First-principles data

## SiO2 on the polar faces of 4H-SiC, Si atom (bonded to 1 O at 1.62 Å and 3 C at 1.89 to 1.90 Å; 0.7 Å into the 4H-SiC from the interface at the Si face (0001) of 4H-SiC) in a stack
HSE06 ΔSCF results
remark: atoms' shifts narrowly missed their lab check; one small model of the interface; the frozen core made Si's shifts 12% too large in test molecules
E_B − ⟨E_B⟩ for Si 2p (average taken inside the 4H-SiC): 0.64 eV

## uncovered W(100) substrate, one impact of a neutral 25 eV He atom, normally incident, aimed 0.42 Å from a top-layer W atom and 1.76 Å from one 1.5 Å deep, substrate temperature 0 K, depths relative to the highest substrate atom, negative above it
r2SCAN molecular dynamics results
remark: one trajectory, not a mean
net potential-energy increase ΔE_p after 13 fs: 1.16 eV
net potential-energy increase ΔE_p after 15 fs: 0.48 eV
net potential-energy increase ΔE_p after 16.9 fs: 0.22 eV
net potential-energy increase ΔE_p after 20.8 fs: 0.17 eV
net potential-energy increase ΔE_p after 22.7 fs: 0.19 eV
net potential-energy increase ΔE_p after 62.9 fs: 1.10 eV